{"compound": "clean aluminum (111) surface", "system": "ordered monolayer of the amine C18H39N (R-NH2 → RNH2*, R = octadecyl), surface density 3.63 molecules per nm², 1 in each cell", "method": "BEEF-vdW on rev-vdW-DF2 geometries", "remark": "not checked against measurements", "work function Φ of the uncoated substrate [eV]": 4.29}
{"compound": "bare θ-TaN(0001), ending in Ta", "system": "ordered monolayer of the amine C10H6F17N (R-NH2 → RNH2*, R = 1H,1H,2H,2H-perfluorodecyl), 2.69 molecules per nm², 1 per cell", "method": "optB88-vdW on rev-vdW-DF2 geometries", "remark": "not checked against measurements; noisy by about 0.05 eV", "work function Φ of the uncoated substrate [eV]": 5.27}
{"compound": "bare Cu(110)", "system": "ordered monolayer of the phosphonic acid C8H19O3P (R-PO(OH)2 → RPO3H* + ½ H2, R = octyl), 4.46 molecules per nm², 2 per cell", "method": "rev-vdW-DF2", "remark": "not checked against measurements", "work function Φ of the uncoated substrate [eV]": 4.72}